First-principles data

Compound & Symmetry & Case & Functional & Result \\
\hline
LaPd2Au3 & Imm2 & - & r²SCAN & elastic constant C44 54.2 GPa; elastic constant C55 55.7 GPa; elastic constant C66 29.5 GPa \\
Li2CaP2O7 & R32 & - & r²SCAN & enthalpy of formation -2.69 eV atom⁻¹ \\
Ta2MoPt & P4/mmm & - & r²SCAN & interband ε_2 at 0.5 eV 58; interband ε_2 at 0.75 eV 28; interband ε_2 at 1 eV 21; interband ε_2 at 1.25 eV 17; interband ε_2 at 1.5 eV 26; interband ε_2 at 2 eV 48 \\
Y6Ru2Cu & Immm & - & r²SCAN & enthalpy of formation -0.23 eV atom⁻¹ \\
Co2TaS3 & P21/m & - & r2SCAN+rVV10 & density of states at the Fermi level 0.028 per eV per atom \\
BaMgIrAl2 & P4/mmm & - & r²SCAN & average interband contribution to Im(ε) in the 800–2500 nm range 7.3 \\
Zr3Ni8In & R3m & - & r²SCAN & magnetization 0.039 T; spin polarization at E_F 4 % \\
ordered Cs0.5Rb0.5Se & P-62m & - & r2SCAN+rVV10 & ΔE(VB1–VB2) 0.00 eV \\
Sr2PdAu7 & P-4m2 & - & r²SCAN & theoretical band gap including spin-orbit coupling 0.00 eV \\
VFe2Pt & P4/mmm & - & r²SCAN & first-neighbor distance r(Fe–Pt) 2.64 Å; first-neighbor distance r(V–Fe) 2.64 Å \\
CoGe2 & Pnnm & - & r²SCAN & L* value 77; CIE a* -1; CIELAB b* -1; chroma C* 1 \\
half-Heusler TiRhSb & - & 121Sb Mössbauer resonance & r²SCAN & isomer shift at Sb nuclei (InSb standard) 2.62 mm/s; quadrupole coupling eQV_zz at the Sb site 0.00 mm/s \\
CuInCr4Te8 & F-43m & - & r2SCAN+rVV10 & density of states at the Fermi level 0.058 per eV per atom \\
Ca7TiN6 & Ibam & - & HSE06 & theoretical min. direct gap 2.51 eV; theoretical band gap including spin-orbit coupling 2.19 eV \\
BiTeSe4 & P2/m & - & r2SCAN+rVV10 & L* value 76; CIE a* -3; CIELAB b* 0.00; chroma C* 3 \\
Y2SnGe2 & P4/mbm & - & r²SCAN & PDOS(E_F) of yttrium 4d orbitals per eV per atom of Y 0.49; PDOS(E_F) of tin 5s orbitals per eV per atom of Sn 0.064; PDOS(E_F) of tin 5p orbitals per eV per atom of Sn 0.32; PDOS(E_F) of germanium 4s orbitals per eV per atom of Ge 0.050; PDOS(E_F) of germanium 4p orbitals per eV per atom of Ge 0.17 \\
Co3Ge & Fm-3m & - & r²SCAN & PDOS(E_F) of cobalt 3d orbitals per eV per atom of Co 0.84; PDOS(E_F) of germanium 4s orbitals per eV per atom of Ge 0.056; PDOS(E_F) of germanium 4p orbitals per eV per atom of Ge 0.24 \\
Y3BiTe2 & Immm & - & HSE06 & theoretical bandgap 0.00 eV \\
RaCrS2 & P4/nmm & - & r2SCAN+rVV10 & number of 3d electrons per chromium atom in filled states 4.8; DOS-weighted average of E − E_F over occupied Cr 3d states -2.56 eV; number of 3p electrons per sulfur atom in filled states 5.1; DOS-weighted average of E − E_F over occupied S 3p states -3.80 eV \\
Co3PtAl4 & P4/mmm & - & r2SCAN + SOC & orbital magnetic moment of platinum with spins along the a axis 0.022 μB; Pt orbital moment for magnetization along the b axis 0.012 μB \\
MgFeB14 & Imma & - & r²SCAN & splitting between the top valence band and the next same-spin band 0.00 eV \\
Na4Y3CrS8 & R-3m & - & r²SCAN & mean Bader charge on sodium atoms 0.86 e; mean Bader charge on yttrium atoms 2.02 e; mean Bader charge on chromium atoms 1.46 e; mean Bader charge on sulfur atoms -1.37 e \\
Ti5CrIr4 & P4/mmm & - & r²SCAN & mean atomic volume 14.7 Å³/atom \\
ScFe2 & Fd-3m & - & r²SCAN & PDOS(E_F) of scandium 3d orbitals per eV per atom of Sc 0.49; PDOS(E_F) of iron 3d orbitals per eV per atom of Fe 0.50 \\